amorphous InGaZnO4, O atom (neighbours Ga at 1.86 Å (which has 4 O), Zn at 1.91 Å (4 O), Ga at 1.93 Å (5 O); 2.43 Å from the defect) at interstitial H (charge 0; as H on metal; nearest metals Zn at 1.8 Å, Zn at 2.4 Å, Ga at 2.4 Å, In at 2.5 Å and In at 2.9 Å) by HSE06 on r²SCAN geometries (remark: a learned potential made the glass; this form is never the stable one in HSE06) → ¹⁷O isotropic hfcc -24.2 MHz, smallest-magnitude principal value of the ¹⁷O hyperfine tensor -8.4 MHz, intermediate-magnitude principal component of the oxygen-17 hyperfine interaction -8.5 MHz, largest-magnitude principal component of the oxygen-17 hyperfine interaction -55.7 MHz